{"formula": "C3NH5Br", "sg": "P-1", "case": "sheet, 2 layers", "xc": "LDA", "calculated smallest direct gap [eV]": 3.669}
{"formula": "CaBiO₂I", "sg": "Cmcm", "case": "S_O, 1 of 12 replaced", "xc": "HSE06", "calculated widest gap in the density of states around EF [eV]": 3.667, "calculated energy separation between the highest filled and lowest empty states [eV]": 3.667}
{"formula": "AlSCl", "sg": "P2₁/m", "case": "Hg_Al, 1 of 8 replaced", "xc": "HSE06+D3(BJ)", "calculated widest gap in the density of states around EF [eV]": 3.054, "calculated energy separation between the highest filled and lowest empty states [eV]": 0.941, "total magnetic moment per cell [μ_B]": 1, "max. atomic spin moment ms [μ_B]": 0.538}
{"formula": "SnGe₄Se₃Te₂", "sg": "P1", "xc": "HSE06", "calculated widest gap in the density of states around EF [eV]": 0.466, "calculated energy separation between the highest filled and lowest empty states [eV]": 0.466}
{"formula": "bcc elemental tantalum", "case": "(311) face, d_slab = 3.5 Å", "xc": "HSE06", "N(E) within ~0.2 eV of EF [states/eV per atom]": 0.929}
{"formula": "lutetium niobium vanadium oxide (Lu₂NbVO₈)", "sg": "I-4m2", "xc": "HSE06", "volumetric mass density [g/cm³]": 6.366, "nearest-neighbor distance averaged over all atoms [Å]": 1.847, "unit cell dimension a [Å]": 7.110, "unit-cell parameter c [Å]": 6.417, "avg. distance from V to its 4 NNs [Å]": 1.701, "avg. distance from Nb to its 4 NNs [Å]": 1.828}
{"formula": "MnS2", "case": "neutral Mn vacancy in a sheet, 36-atom cell", "xc": "mBEEF", "total magnetic moment per cell [μ_B]": 29, "max. atomic spin moment ms [μ_B]": 3.223}
{"formula": "CsAuSe₂S", "sg": "C2/c", "case": "(001) face, d_slab = 14.1 Å", "xc": "HSE06", "nearest-neighbor distance averaged over all atoms [Å]": 2.545, "height difference between the highest and lowest nuclei in the film [Å]": 13.70, "minimum distance between any two atoms [Å]": 2.221}